- KLiMn3O6 (C2): PBE+U directional harmonic mean hole mass ⟨1/mh*⟩⁻¹ 2.500 mₑ, maximum local spin moment 3.796 μB
- ordered Ge0.5Si0.5O2 (Fmmm): PBEsol (remark: doubtful) directional harmonic mean hole mass ⟨1/mh*⟩⁻¹ 1.717 mₑ
- SnGeBi4Te8, two-dimensional (2D) nanosheet, biaxial strain ε∥ = +2.4%: PBEsol (remark: doubtful) directional harmonic mean hole mass ⟨1/mh*⟩⁻¹ 0.619 mₑ
- Y2PF3 (Cmmm): rVV10 (remark: doubtful) directional harmonic mean hole mass ⟨1/mh*⟩⁻¹ 2.315 mₑ
- antifluorite Mg2Pb: r2SCAN (remark: doubtful: the gap is so narrow that the bands may be inverted) directional harmonic mean hole mass ⟨1/mh*⟩⁻¹ 0.086 mₑ [experiment: hole mass = 0.35 m_e]
- K2LiVS4 (Fddd), +2% biaxial strain in the (001) plane: PBEsol directional harmonic mean hole mass ⟨1/mh*⟩⁻¹ 1.792 mₑ, E(ε) − E(0) 1.693 meV per atom, mean in-plane normal stress in the tension-positive convention 0.683 GPa
- HfZr2SnS8 (I-4): LDA directional harmonic mean hole mass ⟨1/mh*⟩⁻¹ 0.501 mₑ
- LaBi2AlO6 (R3): PBE (remark: doubtful) directional harmonic mean hole mass ⟨1/mh*⟩⁻¹ 2.598 mₑ
- GaInO3 (P6_3/mmc), in the ScInO3 lattice: PBEsol directional harmonic mean hole mass ⟨1/mh*⟩⁻¹ 1.553 mₑ
- Pb2ZrTiO6 (P4mm): GLLB-SC directional harmonic mean hole mass ⟨1/mh*⟩⁻¹ 0.635 mₑ
- Mg3Cd3S5Se (P3m1): PBE directional harmonic mean hole mass ⟨1/mh*⟩⁻¹ 0.546 mₑ, G_VRH 17.67 GPa, Young's modulus E in the Hill approximation 47.69 GPa, elastic stiffness constant C11 78.08 GPa, elastic stiffness constant C12 43.80 GPa
- Ba2ZrSi2O8 (P4bm), (001) biaxial strain, ε = +3%: PBE (remark: doubtful) directional harmonic mean hole mass ⟨1/mh*⟩⁻¹ 2.980 mₑ